First-principles data

Within r2SCAN, the Co₃MnTi₂(112̄6) surface [R3̄m] is found to have a work function of 4.10 eV.
As2O5 [C2/c] was studied in r2SCAN+rVV10, where its shear modulus G equals 38 GPa and its Young's modulus of elasticity equals 95 GPa.